First-principles data

C₁₃H₁₃AgN₄O₄S (P1̄)
functional: r²SCAN+SOC
r2SCAN gap with the coupling: 2.93 eV

Ag₂BaSe₂SiTe₂ (Fmm2)
functional: r²SCAN+SOC
r2SCAN gap with the coupling: 0.77 eV

BaCl₆RbY (P3̄1c)
functional: r²SCAN+SOC
r2SCAN gap with the coupling: 5.75 eV

K2LiInF6 (Fm-3m)
functional: r²SCAN+SOC
r2SCAN gap with the coupling: 6.53 eV

F₄MgTl₂ (I4/mmm)
functional: r²SCAN+SOC
r2SCAN gap with the coupling: 3.82 eV

NaBiMgS3 (P21/m)
functional: r²SCAN+SOC
r2SCAN gap with the coupling: 1.37 eV

AgBaBrSe (R3̄m)
functional: r²SCAN+SOC
r2SCAN gap with the coupling: 1.87 eV

GaHfO₆Sb (P4₂nm)
functional: r²SCAN+SOC
r2SCAN gap with the coupling: 3.22 eV

Na2LiZnBr5 (Cmc21)
functional: r²SCAN+SOC
r2SCAN gap with the coupling: 3.81 eV

NaZnUN3 (P21/m)
functional: r²SCAN+SOC
r2SCAN gap with the coupling: 1.01 eV

Mo₄Na₅O₁₆Y (I4₁/a)
functional: r²SCAN+SOC
r2SCAN gap with the coupling: 4.29 eV

RbSSbSe (P1̄)
functional: r²SCAN+SOC
r2SCAN gap with the coupling: 1.76 eV

AlBi₂K₂Na (Ibam)
functional: r²SCAN+SOC
r2SCAN gap with the coupling: 0.55 eV

BaCaMgSb₂ (Cmc2₁)
functional: r²SCAN+SOC
r2SCAN gap with the coupling: 0.50 eV

Br₅HfIRb₂ (I4mm)
functional: r²SCAN+SOC
r2SCAN gap with the coupling: 2.72 eV

Cl₄F₂Rb₂Ti (C2/m)
functional: r²SCAN+SOC
r2SCAN gap with the coupling: 2.44 eV

FrLi₃Te₂ (C2/m)
functional: r²SCAN+SOC
r2SCAN gap with the coupling: 2.75 eV

Cl₆CsInSn (P312)
functional: r²SCAN+SOC
r2SCAN gap with the coupling: 3.15 eV

Na2Ga2GeSe6 (Fdd2)
functional: r²SCAN+SOC
r2SCAN gap with the coupling: 2.33 eV

Cs₂SSeSiTe (C2/m)
functional: r²SCAN+SOC
r2SCAN gap with the coupling: 2.44 eV

schiavinatoite (BNbO₄)
functional: r²SCAN+SOC
r2SCAN gap with the coupling: 3.11 eV

Ge2SiS4 (P21/c)
functional: r²SCAN+SOC
r2SCAN gap with the coupling: 2.53 eV

LiRuSiV (F4̄3m)
functional: r²SCAN+SOC
r2SCAN gap with the coupling: 0.34 eV

AsLaSeSr (R3m)
functional: r²SCAN+SOC
r2SCAN gap with the coupling: 1.05 eV